Calculated properties

compound; symmetry; functional; formation energy per atom [eV/atom]
rhombohedral GaAlB₂N₄; R3m; MACE-MPA-0 (machine-learned potential); -0.73
LaNi4Zn2; I4/mmm; PET-OMat-S (machine-learned potential); -0.26
cubic RhAgCu₄; F4̄3m; DFT (PBEsol); 0.11
tetragonal MgTi₂Au₃; P4/mmm; r2SCAN+D3(BJ); -0.50
AlSiP; R3m; DFT (PBEsol); -0.33
trigonal Cs₃KMoWO₈; P3m1; AM05; -2.32
rhombohedral Ga₇N₂P₄As; R3m; DFT (r2SCAN); -0.31
tetragonal MgZnCdHgSe₄; I4̄; DFT (LDA); -0.64
Sn3GeSi10; R3m; MACE-MPA-0 (machine-learned potential); 0.10
monoclinic Zr₄CO; P2/m; DFT (PBEsol); -1.26
Sr2AlNbO6; Fm-3m; r2SCAN+D3(BJ)-ATM; -3.34
CuSn2; Fm-3m; MS2; -0.03